the francium lithium sulfide FrLi3S2 in P-3m1 was studied in DFT (PBEsol), where its ρ_calc equals 2.665 g/cm³, its average nearest-neighbor distance equals 2.492 Å, its lattice constant a equals 5.869 Å, its lattice parameter c equals 6.433 Å and its average nearest-neighbor distance at the 2-coordinate Li site equals 2.226 Å.
Within r2SCAN meta-GGA, BaScAl2O6 in R-3 is found to have a ρ_calc of 3.884 g/cm³, an average nearest-neighbor distance of 1.983 Å, a lattice constant a of 5.124 Å, a lattice parameter c of 18.74 Å and an average nearest-neighbor distance at the 3-coordinate Al site of 1.882 Å.
Within r2SCAN meta-GGA, Ca2Hg3Cu2 intermetallic in C2/m is found to have a ρ_calc of 8.881 g/cm³, an average nearest-neighbor distance of 2.792 Å, a lattice constant a of 10.32 Å, a lattice parameter b of 4.275 Å, a lattice parameter c of 7.451 Å and a conventional unit-cell parameter β of 113.0 deg.
Fe5Pt3 intermetallic in I4/mmm was studied in r2SCAN meta-GGA, where its ρ_calc equals 13.26 g/cm³, its average nearest-neighbor distance equals 2.657 Å, its lattice constant a equals 3.815 Å, its lattice parameter c equals 14.88 Å and its average nearest-neighbor distance at the 8-coordinate Pt site equals 2.668 Å.
the lanthanum gallium nickel oxide La2GaNiO6 in R-3 was studied in r2SCAN meta-GGA, where its ρ_calc equals 7.209 g/cm³, its average nearest-neighbor distance equals 2.051 Å, its lattice constant a equals 5.507 Å, its lattice parameter c equals 13.21 Å and its average nearest-neighbor distance at the 6-coordinate Ga site equals 1.967 Å.
SiS2 in P63/mmc was studied in r2SCAN+D3(BJ), where its ρ_calc equals 2.835 g/cm³, its average nearest-neighbor distance equals 2.352 Å, its lattice constant a equals 3.215 Å, its lattice parameter c equals 12.06 Å and its minimum distance from Si to any other atom equals 2.352 Å. Experiment gives SiS2 (orthorhombic, Ibam) a density of 2.02 g/cm³.
Within r2SCAN meta-GGA, the nickel platinum palladium silicide NiPt2PdSi4 in Pm is found to have a ρ_calc of 9.717 g/cm³, an average nearest-neighbor distance of 2.373 Å, a lattice constant a of 5.467 Å, a lattice parameter b of 3.525 Å, a lattice parameter c of 5.919 Å and a conventional unit-cell parameter β of 90.26 deg.
the lead germanide PbGe4 in R-3m was studied in r2SCAN meta-GGA, where its ρ_calc equals 6.359 g/cm³, its average nearest-neighbor distance equals 2.513 Å, its lattice constant a equals 3.926 Å, its lattice parameter c equals 58.43 Å and its average nearest-neighbor distance at the 4-coordinate Pb site equals 3.472 Å.
Within DFT (PBEsol), AsGaO2S in P4mm is found to have a ρ_calc of 4.926 g/cm³, an average nearest-neighbor distance of 2.049 Å, a lattice constant a of 3.596 Å, a lattice parameter c of 5.441 Å and an average nearest-neighbor distance at the 4-coordinate As site of 2.146 Å.
Within r2SCAN meta-GGA, Pb2GeSi in R3m is found to have a ρ_calc of 6.941 g/cm³, an average nearest-neighbor distance of 2.645 Å, a lattice constant a of 4.383 Å, a lattice parameter c of 44.45 Å and an average nearest-neighbor distance at the 4-coordinate Pb site of 2.822 Å.
Within r2SCAN meta-GGA, the tungsten gallium carbide W3GaC2 in P6_3/mmc is found to have a ρ_calc of 14.44 g/cm³, an average nearest-neighbor distance of 2.228 Å, a lattice constant a of 3.067 Å, a lattice parameter c of 18.23 Å and a d_avg (W site to first-shell neighbours) of 2.145 Å.
Within r2SCAN meta-GGA, B1 YS is found to have a ρ_calc of 4.761 g/cm³, an average nearest-neighbor distance of 2.763 Å, a lattice constant a of 5.526 Å and an average nearest-neighbor distance at the 6-coordinate S site of 2.763 Å. When YS (Fm-3m) is measured, the density is 4.95 g/cm³ (cubic, theoretical density) and a = 5.49 Å.